Relaxed structures from a DFT study of these cases:
- the Co-Mn pair (Co on Cu's site and Mn on Cu's site) in Cu (Fm-3m); 108-site supercell
- Co on Cu's site in Cu (Fm-3m); 108-site supercell
- Mn on Cu's site in Cu (Fm-3m); 108-site supercell

They can include metastable forms, forms that only their symmetry keeps from distorting, and reference structures, such as a clean host or a free molecule. Many lattices were held, and may come from another functional. Learned potentials proposed many of the starting structures, and made any amorphous part.

A supercell with Co in place of Cu and Mn in place of Cu (1 Co, 106 Cu and 1 Mn atoms, net moment 6.6 μB), relaxed in r2SCAN:
108
Lattice="0 0 10.7158 10.7158 0 0 0 10.7158 0" pbc="T T T"
Cu 0.019 0.023 0
Cu 3.572 0 0
Co 7.125 0.019 0
Cu 1.795 1.796 0
Cu 5.346 1.798 0
Cu 8.933 1.787 0
Cu 0.002 3.574 0
Cu 3.571 3.573 0
Cu 7.144 3.572 0
Cu 1.797 5.347 0
Cu 5.348 5.349 0
Cu 8.929 5.362 0
Cu 0.026 7.118 0
Cu 3.57 7.142 0
Cu 7.121 7.125 0
Cu 1.782 8.93 0
Cu 5.357 8.926 0
Mn 8.934 8.925 0
Cu 1.791 0.005 1.791
Cu 5.346 0.005 1.793
Cu 8.933 0.024 1.807
Cu 0.007 1.795 1.793
Cu 3.57 1.79 1.79
Cu 7.139 1.797 1.793
Cu 1.79 3.573 1.79
Cu 5.353 3.574 1.79
Cu 8.932 3.575 1.788
Cu 0.006 5.351 1.792
Cu 3.571 5.354 1.79
Cu 7.139 5.353 1.791
Cu 1.793 7.138 1.792
Cu 5.349 7.137 1.793
Cu 8.932 7.119 1.811
Cu 0.025 8.927 1.811
Cu 3.569 8.928 1.788
Cu 7.12 8.926 1.807
Cu 0.004 0.005 3.579
Cu 3.569 0.003 3.577
Cu 7.138 0.006 3.575
Cu 1.789 1.789 3.576
Cu 5.354 1.79 3.575
Cu 8.93 1.797 3.582
Cu 0.004 3.573 3.576
Cu 3.572 3.572 3.575
Cu 7.141 3.574 3.577
Cu 8.93 5.348 3.583
Cu 1.789 5.355 3.576
Cu 5.355 5.355 3.576
Cu 0.005 7.139 3.58
Cu 3.571 7.14 3.576
Cu 7.139 7.14 3.579
Cu 1.796 8.93 3.583
Cu 5.347 8.929 3.582
Cu 8.93 8.929 3.568
Cu 1.788 0.003 5.358
Cu 5.354 0.004 5.358
Cu 8.928 0 5.358
Cu 0.004 1.79 5.358
Cu 3.572 1.788 5.358
Cu 7.14 1.79 5.358
Cu 1.789 3.572 5.358
Cu 5.356 3.572 5.358
Cu 8.93 3.572 5.358
Cu 0.003 5.355 5.358
Cu 3.572 5.355 5.358
Cu 7.14 5.356 5.358
Cu 1.789 7.14 5.358
Cu 5.354 7.14 5.358
Cu 8.929 7.144 5.358
Cu 0 8.93 5.358
Cu 3.572 8.93 5.358
Cu 7.144 8.932 5.358
Cu 0.004 0.005 7.137
Cu 3.569 0.003 7.139
Cu 7.138 0.006 7.141
Cu 1.789 1.789 7.14
Cu 5.354 1.79 7.141
Cu 8.93 1.797 7.134
Cu 0.004 3.573 7.14
Cu 3.572 3.572 7.141
Cu 7.141 3.574 7.139
Cu 8.93 5.348 7.133
Cu 1.789 5.355 7.14
Cu 5.355 5.355 7.14
Cu 0.005 7.139 7.136
Cu 3.571 7.14 7.14
Cu 7.139 7.14 7.137
Cu 1.796 8.93 7.133
Cu 5.347 8.929 7.134
Cu 8.93 8.929 7.148
Cu 1.791 0.005 8.925
Cu 5.346 0.005 8.923
Cu 8.933 0.024 8.909
Cu 0.007 1.795 8.923
Cu 3.57 1.79 8.926
Cu 7.139 1.797 8.923
Cu 1.79 3.573 8.926
Cu 5.353 3.574 8.926
Cu 8.932 3.575 8.928
Cu 0.006 5.351 8.924
Cu 3.571 5.354 8.926
Cu 7.139 5.353 8.925
Cu 1.793 7.138 8.924
Cu 5.349 7.137 8.923
Cu 8.932 7.119 8.905
Cu 0.025 8.927 8.905
Cu 3.569 8.928 8.928
Cu 7.12 8.926 8.909

A supercell with Co in place of Cu and Mn in place of Cu (1 Co, 106 Cu and 1 Mn atoms, net moment 6.6 μB), relaxed in r2SCAN:
108
Lattice="0 0 10.7158 10.7158 0 0 0 10.7158 0" pbc="T T T"
Cu 0.002 0 0
Mn 3.571 0 0
Co 7.145 0 0
Cu 1.761 1.81 0
Cu 5.379 1.81 0
Cu 8.935 1.789 0
Cu 3.571 3.569 0
Cu 7.154 3.58 0
Cu 10.706 3.585 0
Cu 1.786 5.358 0
Cu 5.358 5.358 0
Cu 8.928 5.358 0
Cu 3.571 7.147 0
Cu 7.154 7.136 0
Cu 10.706 7.131 0
Cu 1.761 8.906 0
Cu 5.379 8.906 0
Cu 8.935 8.926 0
Cu 1.761 0 1.81
Cu 5.379 0 1.81
Cu 8.935 0 1.789
Cu 3.571 1.81 1.81
Cu 7.153 1.794 1.794
Cu 10.711 1.793 1.793
Cu 1.781 3.579 1.792
Cu 5.362 3.58 1.792
Cu 8.931 3.577 1.791
Cu 3.571 5.358 1.786
Cu 7.146 5.358 1.789
Cu 10.713 5.358 1.79
Cu 1.781 7.136 1.792
Cu 5.362 7.136 1.792
Cu 8.931 7.138 1.791
Cu 3.571 8.906 1.81
Cu 7.153 8.922 1.794
Cu 10.711 8.923 1.793
Cu 3.571 0 3.569
Cu 7.154 0 3.58
Cu 10.706 0 3.585
Cu 1.781 1.792 3.579
Cu 5.362 1.792 3.58
Cu 8.931 1.791 3.577
Cu 3.572 3.582 3.582
Cu 7.146 3.576 3.576
Cu 10.713 3.576 3.576
Cu 1.783 5.358 3.576
Cu 5.36 5.358 3.575
Cu 8.929 5.358 3.576
Cu 3.572 7.134 3.582
Cu 7.146 7.14 3.576
Cu 10.713 7.14 3.576
Cu 1.781 8.924 3.579
Cu 5.362 8.924 3.58
Cu 8.931 8.925 3.577
Cu 1.786 0 5.358
Cu 5.358 0 5.358
Cu 8.928 0 5.358
Cu 3.571 1.786 5.358
Cu 7.146 1.789 5.358
Cu 10.713 1.79 5.358
Cu 1.783 3.576 5.358
Cu 5.36 3.575 5.358
Cu 8.929 3.576 5.358
Cu 3.573 5.358 5.358
Cu 7.145 5.358 5.358
Cu 10.713 5.358 5.358
Cu 1.783 7.14 5.358
Cu 5.36 7.14 5.358
Cu 8.929 7.14 5.358
Cu 3.571 8.93 5.358
Cu 7.146 8.927 5.358
Cu 10.713 8.926 5.358
Cu 3.571 0 7.147
Cu 7.154 0 7.136
Cu 10.706 0 7.131
Cu 1.781 1.792 7.136
Cu 5.362 1.792 7.136
Cu 8.931 1.791 7.138
Cu 3.572 3.582 7.134
Cu 7.146 3.576 7.14
Cu 10.713 3.576 7.14
Cu 1.783 5.358 7.14
Cu 5.36 5.358 7.14
Cu 8.929 5.358 7.14
Cu 3.572 7.134 7.134
Cu 7.146 7.14 7.14
Cu 10.713 7.14 7.14
Cu 1.781 8.924 7.136
Cu 5.362 8.924 7.136
Cu 8.931 8.925 7.138
Cu 1.761 0 8.906
Cu 5.379 0 8.906
Cu 8.935 0 8.926
Cu 3.571 1.81 8.906
Cu 7.153 1.794 8.922
Cu 10.711 1.793 8.923
Cu 1.781 3.579 8.924
Cu 5.362 3.58 8.924
Cu 8.931 3.577 8.925
Cu 3.571 5.358 8.93
Cu 7.146 5.358 8.927
Cu 10.713 5.358 8.926
Cu 1.781 7.136 8.924
Cu 5.362 7.136 8.924
Cu 8.931 7.138 8.925
Cu 3.571 8.906 8.906
Cu 7.153 8.922 8.922
Cu 10.711 8.923 8.923

A supercell with Co in place of Cu and Mn in place of Cu (1 Co, 106 Cu and 1 Mn atoms, net moment 6.7 μB), relaxed in r2SCAN:
108
Lattice="0 0 10.7158 10.7158 0 0 0 10.7158 0" pbc="T T T"
Cu 1.797 1.784 0.01
Cu 5.347 1.788 0.008
Cu 0.006 3.578 0.007
Cu 3.572 3.574 0.004
Cu 7.139 3.575 0.007
Cu 1.788 5.36 0.005
Cu 5.354 5.359 0.003
Cu 8.928 5.369 0.01
Cu 0.002 7.144 0.004
Cu 3.571 7.142 0.004
Cu 7.139 7.146 0.002
Cu 1.787 8.926 0.003
Cu 5.354 8.926 0.001
Cu 8.931 8.919 0.008
Cu 0.003 10.711 0.007
Cu 3.574 10.711 0.002
Co 7.142 10.714 0.005
Cu 8.933 0 1.79
Cu 0.004 1.787 1.787
Cu 3.571 1.783 1.787
Cu 7.144 1.789 1.79
Cu 1.79 3.574 1.786
Cu 5.353 3.574 1.787
Cu 8.931 3.575 1.787
Cu 0.002 5.362 1.786
Cu 3.57 5.359 1.787
Cu 7.138 5.361 1.786
Cu 1.787 7.142 1.787
Cu 5.353 7.142 1.787
Cu 8.927 7.143 1.787
Cu 0.002 8.925 1.787
Cu 3.57 8.924 1.787
Cu 7.139 8.924 1.788
Cu 1.789 10.71 1.786
Cu 5.352 10.711 1.788
Cu 1.798 1.785 3.562
Cu 5.347 1.785 3.563
Cu 8.933 1.789 3.575
Cu 0.006 3.578 3.564
Cu 3.572 3.573 3.569
Cu 7.139 3.578 3.566
Cu 1.788 5.36 3.57
Cu 5.353 5.36 3.57
Cu 8.928 5.37 3.562
Cu 0.001 7.144 3.569
Cu 3.57 7.142 3.571
Cu 7.138 7.143 3.571
Cu 1.788 8.925 3.57
Cu 5.353 8.925 3.571
Cu 8.929 8.919 3.563
Cu 0.006 10.711 3.566
Cu 3.571 10.71 3.571
Cu 7.139 10.711 3.564
Cu 0.025 1.788 5.334
Cu 7.122 1.787 5.333
Cu 8.931 3.597 5.334
Cu 8.931 10.694 5.333
Cu 3.572 1.786 5.358
Cu 1.794 3.578 5.353
Cu 5.351 3.577 5.353
Cu 0.006 5.366 5.353
Cu 3.571 5.361 5.356
Cu 7.139 5.365 5.353
Cu 1.789 7.143 5.356
Cu 5.353 7.142 5.356
Cu 8.93 7.144 5.358
Cu 0.005 8.923 5.353
Cu 3.57 8.925 5.356
Cu 7.138 8.923 5.353
Cu 1.793 10.711 5.353
Cu 5.351 10.71 5.353
Cu 3.571 0 7.142
Cu 1.785 1.788 7.143
Cu 5.361 1.788 7.141
Mn 8.93 1.786 7.141
Cu 0.024 3.596 7.144
Cu 3.573 3.573 7.144
Cu 7.122 3.596 7.143
Cu 1.797 5.369 7.146
Cu 5.348 5.368 7.144
Cu 8.931 5.357 7.143
Cu 0.001 7.145 7.144
Cu 3.572 7.144 7.146
Cu 7.144 7.143 7.142
Cu 1.796 8.92 7.144
Cu 5.347 8.919 7.142
Cu 8.932 8.933 7.141
Cu 0.024 10.694 7.143
Cu 7.122 10.693 7.143
Cu 3.572 1.787 8.928
Cu 7.122 1.79 8.948
Cu 1.794 3.578 8.936
Cu 5.351 3.578 8.933
Cu 0.006 5.366 8.936
Cu 3.572 5.361 8.935
Cu 7.139 5.364 8.935
Cu 1.789 7.144 8.935
Cu 5.354 7.142 8.932
Cu 8.931 7.144 8.928
Cu 0.006 8.923 8.933
Cu 3.57 8.926 8.932
Cu 7.14 8.921 8.929
Cu 1.792 10.711 8.935
Cu 5.349 10.712 8.929
Cu 8.934 10.694 8.948
Cu 0.026 1.789 8.952
Cu 8.932 3.597 8.952
Cu 8.934 1.79 10.714

A supercell with Co in place of Cu and Mn in place of Cu (1 Co, 106 Cu and 1 Mn atoms, net moment 2.3 μB), relaxed in r2SCAN:
108
Lattice="0 0 10.7158 10.7158 0 0 0 10.7158 0" pbc="T T T"
Cu 1.796 1.786 0.01
Cu 5.346 1.789 0.01
Cu 0.006 3.578 0.007
Cu 3.571 3.576 0.003
Cu 7.139 3.575 0.007
Cu 1.789 5.361 0.003
Cu 5.355 5.361 0.003
Cu 8.93 5.368 0.01
Cu 0.004 7.143 0.003
Cu 3.571 7.143 0.003
Cu 7.141 7.145 0.003
Cu 1.789 8.927 0.003
Cu 5.353 8.925 0.002
Cu 8.933 8.917 0.01
Cu 0.004 10.711 0.007
Cu 3.574 10.712 0.003
Co 7.14 10.712 0.006
Cu 8.934 0 1.79
Cu 0.003 1.788 1.788
Cu 3.571 1.787 1.787
Cu 7.144 1.79 1.79
Cu 1.79 3.576 1.786
Cu 5.353 3.576 1.787
Cu 8.932 3.575 1.788
Cu 0.004 5.362 1.786
Cu 3.571 5.36 1.786
Cu 7.14 5.362 1.786
Cu 1.789 7.143 1.786
Cu 5.354 7.143 1.787
Cu 8.931 7.143 1.787
Cu 0.004 8.925 1.787
Cu 3.571 8.926 1.787
Cu 7.141 8.924 1.789
Cu 1.79 10.712 1.786
Cu 5.352 10.713 1.789
Cu 1.796 1.786 3.563
Cu 5.347 1.787 3.564
Cu 8.932 1.788 3.577
Cu 0.006 3.578 3.566
Cu 3.572 3.575 3.568
Cu 7.139 3.578 3.567
Cu 1.789 5.361 3.569
Cu 5.354 5.361 3.569
Cu 8.93 5.368 3.563
Cu 0.004 7.144 3.568
Cu 3.572 7.144 3.569
Cu 7.14 7.143 3.569
Cu 1.789 8.926 3.569
Cu 5.354 8.926 3.571
Cu 8.931 8.919 3.564
Cu 0.006 10.711 3.567
Cu 3.571 10.712 3.569
Cu 7.139 10.711 3.565
Cu 0.023 1.786 5.336
Cu 7.121 1.786 5.335
Cu 8.93 3.595 5.336
Cu 8.93 10.693 5.335
Cu 3.571 1.786 5.357
Cu 1.793 3.577 5.353
Cu 5.35 3.578 5.353
Cu 0.006 5.365 5.353
Cu 3.572 5.362 5.355
Cu 7.139 5.364 5.353
Cu 1.79 7.144 5.355
Cu 5.354 7.143 5.354
Cu 8.93 7.143 5.357
Cu 0.006 8.922 5.353
Cu 3.571 8.926 5.354
Cu 7.139 8.923 5.353
Cu 1.792 10.711 5.353
Cu 5.351 10.711 5.353
Cu 3.57 0 7.142
Cu 1.783 1.786 7.143
Cu 5.358 1.788 7.142
Mn 8.929 1.785 7.144
Cu 0.022 3.593 7.144
Cu 3.571 3.573 7.144
Cu 7.12 3.595 7.143
Cu 1.796 5.368 7.144
Cu 5.348 5.368 7.143
Cu 8.93 5.355 7.143
Cu 0.001 7.143 7.144
Cu 3.572 7.144 7.144
Cu 7.143 7.142 7.142
Cu 1.796 8.919 7.143
Cu 5.347 8.919 7.142
Cu 8.932 8.93 7.142
Cu 0.023 10.692 7.143
Cu 7.12 10.692 7.146
Cu 3.57 1.787 8.928
Cu 7.119 1.79 8.95
Cu 1.792 3.578 8.934
Cu 5.349 3.579 8.933
Cu 0.006 5.364 8.934
Cu 3.571 5.361 8.933
Cu 7.139 5.364 8.935
Cu 1.79 7.143 8.933
Cu 5.353 7.142 8.932
Cu 8.931 7.141 8.928
Cu 0.007 8.921 8.933
Cu 3.57 8.925 8.932
Cu 7.139 8.92 8.931
Cu 1.792 10.711 8.935
Cu 5.348 10.711 8.931
Cu 8.933 10.691 8.95
Cu 0.024 1.787 8.952
Cu 8.931 3.596 8.952
Cu 8.933 1.789 10.714

A supercell with Co in place of Cu and Mn in place of Cu (1 Co, 106 Cu and 1 Mn atoms, net moment 2.4 μB), relaxed in r2SCAN:
108
Lattice="0 0 10.7158 10.7158 0 0 0 10.7158 0" pbc="T T T"
Cu 0.021 0.023 0
Cu 3.573 0 0
Co 7.126 0.018 0
Cu 1.795 1.796 0
Cu 5.345 1.799 0
Cu 8.934 1.789 0
Cu 0.002 3.574 0
Cu 3.571 3.573 0
Cu 7.144 3.571 0
Cu 1.796 5.347 0
Cu 5.348 5.349 0
Cu 8.93 5.361 0
Cu 0.025 7.119 0
Cu 3.57 7.142 0
Cu 7.12 7.123 0
Cu 1.783 8.93 0
Cu 5.355 8.925 0
Mn 8.933 8.926 0
Cu 1.792 0.005 1.791
Cu 5.349 0.004 1.792
Cu 8.933 0.023 1.811
Cu 0.006 1.794 1.792
Cu 3.57 1.79 1.79
Cu 7.14 1.794 1.792
Cu 1.789 3.573 1.79
Cu 5.353 3.574 1.79
Cu 8.931 3.574 1.788
Cu 0.006 5.351 1.792
Cu 3.571 5.354 1.79
Cu 7.139 5.352 1.791
Cu 1.793 7.138 1.792
Cu 5.35 7.138 1.792
Cu 8.931 7.12 1.81
Cu 0.024 8.928 1.81
Cu 3.57 8.929 1.788
Cu 7.121 8.926 1.811
Cu 0.005 0.005 3.58
Cu 3.571 0.004 3.576
Cu 7.139 0.005 3.576
Cu 1.788 1.789 3.575
Cu 5.354 1.79 3.575
Cu 8.93 1.797 3.583
Cu 0.003 3.572 3.576
Cu 3.572 3.572 3.575
Cu 7.14 3.573 3.576
Cu 8.93 5.348 3.583
Cu 1.789 5.355 3.575
Cu 5.354 5.356 3.575
Cu 0.005 7.138 3.579
Cu 3.572 7.141 3.576
Cu 7.139 7.139 3.58
Cu 1.796 8.93 3.583
Cu 5.347 8.93 3.583
Cu 8.931 8.928 3.571
Cu 1.789 0.004 5.358
Cu 5.354 0.004 5.358
Cu 8.929 0.001 5.358
Cu 0.003 1.79 5.358
Cu 3.571 1.79 5.358
Cu 7.14 1.79 5.358
Cu 1.788 3.572 5.358
Cu 5.354 3.573 5.358
Cu 8.929 3.573 5.358
Cu 0.003 5.354 5.358
Cu 3.571 5.356 5.358
Cu 7.14 5.355 5.358
Cu 1.79 7.141 5.358
Cu 5.354 7.141 5.358
Cu 8.93 7.143 5.358
Cu 0.001 8.93 5.358
Cu 3.571 8.931 5.358
Cu 7.143 8.931 5.358
Cu 0.005 0.005 7.136
Cu 3.571 0.004 7.14
Cu 7.139 0.005 7.14
Cu 1.788 1.789 7.14
Cu 5.354 1.79 7.141
Cu 8.93 1.797 7.133
Cu 0.003 3.572 7.14
Cu 3.572 3.572 7.141
Cu 7.14 3.573 7.14
Cu 8.93 5.348 7.133
Cu 1.789 5.355 7.14
Cu 5.354 5.356 7.14
Cu 0.005 7.138 7.137
Cu 3.572 7.141 7.14
Cu 7.139 7.139 7.136
Cu 1.796 8.93 7.133
Cu 5.347 8.93 7.133
Cu 8.931 8.928 7.145
Cu 1.792 0.005 8.925
Cu 5.349 0.004 8.924
Cu 8.933 0.023 8.905
Cu 0.006 1.794 8.923
Cu 3.57 1.79 8.926
Cu 7.14 1.794 8.924
Cu 1.789 3.573 8.926
Cu 5.353 3.574 8.926
Cu 8.931 3.574 8.928
Cu 0.006 5.351 8.924
Cu 3.571 5.354 8.926
Cu 7.139 5.352 8.925
Cu 1.793 7.138 8.924
Cu 5.35 7.138 8.923
Cu 8.931 7.12 8.906
Cu 0.024 8.928 8.906
Cu 3.57 8.929 8.928
Cu 7.121 8.926 8.905

A supercell with Co in place of Cu and Mn in place of Cu (1 Co, 106 Cu and 1 Mn atoms, net moment 2.3 μB), relaxed in r2SCAN:
108
Lattice="0 0 10.7158 10.7158 0 0 0 10.7158 0" pbc="T T T"
Cu 0.001 0 0
Mn 3.573 0 0
Co 7.148 0 0
Cu 1.764 1.808 0
Cu 5.38 1.812 0
Cu 8.935 1.791 0
Cu 3.571 3.57 0
Cu 7.154 3.581 0
Cu 10.708 3.583 0
Cu 1.785 5.358 0
Cu 5.358 5.358 0
Cu 8.93 5.358 0
Cu 3.571 7.145 0
Cu 7.154 7.134 0
Cu 10.708 7.133 0
Cu 1.764 8.907 0
Cu 5.38 8.904 0
Cu 8.935 8.925 0
Cu 1.764 0 1.808
Cu 5.38 0 1.812
Cu 8.935 0 1.791
Cu 3.572 1.809 1.809
Cu 7.152 1.794 1.794
Cu 10.712 1.792 1.792
Cu 1.781 3.579 1.791
Cu 5.361 3.58 1.792
Cu 8.931 3.577 1.791
Cu 3.57 5.358 1.787
Cu 7.147 5.358 1.79
Cu 10.713 5.358 1.79
Cu 1.781 7.137 1.791
Cu 5.361 7.136 1.792
Cu 8.931 7.139 1.791
Cu 3.572 8.907 1.809
Cu 7.152 8.922 1.794
Cu 10.712 8.924 1.792
Cu 3.571 0 3.57
Cu 7.154 0 3.581
Cu 10.708 0 3.583
Cu 1.781 1.791 3.579
Cu 5.361 1.792 3.58
Cu 8.931 1.791 3.577
Cu 3.571 3.582 3.582
Cu 7.146 3.576 3.576
Cu 10.713 3.575 3.575
Cu 1.782 5.358 3.576
Cu 5.359 5.358 3.576
Cu 8.929 5.358 3.575
Cu 3.571 7.134 3.582
Cu 7.146 7.14 3.576
Cu 10.713 7.141 3.575
Cu 1.781 8.925 3.579
Cu 5.361 8.924 3.58
Cu 8.931 8.925 3.577
Cu 1.785 0 5.358
Cu 5.358 0 5.358
Cu 8.93 0 5.358
Cu 3.57 1.787 5.358
Cu 7.147 1.79 5.358
Cu 10.713 1.79 5.358
Cu 1.782 3.576 5.358
Cu 5.359 3.576 5.358
Cu 8.929 3.575 5.358
Cu 3.57 5.358 5.358
Cu 7.145 5.358 5.358
Cu 10.712 5.358 5.358
Cu 1.782 7.14 5.358
Cu 5.359 7.14 5.358
Cu 8.929 7.14 5.358
Cu 3.57 8.929 5.358
Cu 7.147 8.926 5.358
Cu 10.713 8.926 5.358
Cu 3.571 0 7.145
Cu 7.154 0 7.134
Cu 10.708 0 7.133
Cu 1.781 1.791 7.137
Cu 5.361 1.792 7.136
Cu 8.931 1.791 7.139
Cu 3.571 3.582 7.134
Cu 7.146 3.576 7.14
Cu 10.713 3.575 7.141
Cu 1.782 5.358 7.14
Cu 5.359 5.358 7.14
Cu 8.929 5.358 7.14
Cu 3.571 7.134 7.134
Cu 7.146 7.14 7.14
Cu 10.713 7.141 7.141
Cu 1.781 8.925 7.137
Cu 5.361 8.924 7.136
Cu 8.931 8.925 7.139
Cu 1.764 0 8.907
Cu 5.38 0 8.904
Cu 8.935 0 8.925
Cu 3.572 1.809 8.907
Cu 7.152 1.794 8.922
Cu 10.712 1.792 8.924
Cu 1.781 3.579 8.925
Cu 5.361 3.58 8.924
Cu 8.931 3.577 8.925
Cu 3.57 5.358 8.929
Cu 7.147 5.358 8.926
Cu 10.713 5.358 8.926
Cu 1.781 7.137 8.925
Cu 5.361 7.136 8.924
Cu 8.931 7.139 8.925
Cu 3.572 8.907 8.907
Cu 7.152 8.922 8.922
Cu 10.712 8.924 8.924
